Calculated properties

Within r2SCAN+rVV10, the reaction NH3(g) → NH2* + H* (dissociative adsorption) at the two atoms of one dimer (bare Si and bare Si) on Cl-terminated Si(001)-2×1 (except at the reaction site) (simulation cell of area 2.36 nm²) (remark: its k-points omit Γ, so the gap may be too wide) is found to have a highest occupied level of the slab (before the step, relative to vacuum) of -6.06 eV and a lowest unoccupied level of the slab (before the step, relative to vacuum) of -4.90 eV.

The etch step (*N)SiF3 + H2O(g) → *NH + SiF3(OH)(g) (H2O breaking the last Si-N back bond; once the site has reacted with 2 HF) on amorphous Si3N4 with 4.3 F and 4.3 NH per nm² (at the Si that starts bonded to F at 1.57, F at 1.57, F at 1.58 and N at 1.68 Å, whose 1.68 Å bond breaks, 1.16 nm² cell) was studied in r2SCAN+rVV10 (remark: its edge-sharing tetrahedra may be unusually reactive; one patch of a glass that a learned potential made; one site of one small amorphous model; the reference surface relaxed to a lower form; the surface is metastable, as it has a lower form), where its highest occupied level of the slab (after the step, with any gaseous product gone, relative to vacuum) equals -5.73 eV, its lowest unoccupied level of the slab (after the step, with any gaseous product gone, relative to vacuum) equals -1.58 eV and its change in the cell's outward dipole (after the step, with any gaseous product gone, from the surface before the step) equals 0.41 e Å.

Within r2SCAN+rVV10, the reaction O-H* + AlMe3 → O-AlMe2* + CH4 (first ligand exchange) on amorphous SiO2 with 4.1 OH per nm² (1.45 nm² cell) (remark: one patch of a glass that a learned potential made) is found to have a highest occupied level of the slab (after the step, with any gaseous product gone, relative to vacuum) of -6.40 eV, a lowest unoccupied level of the slab (after the step, with any gaseous product gone, relative to vacuum) of -1.92 eV and a change in the cell's outward dipole (after the step, with any gaseous product gone, from the surface before the step) of 0.00 e Å.